First-principles data

magnesium orthoborate [R-3c, #167]
functional: r²SCAN+rVV10
magnetic moment: 0.00 μB/atom

BeGa2O4 [Fd-3m]
functional: DD-r²SCANH with spin-orbit coupling
calculated band gap: 7.44 eV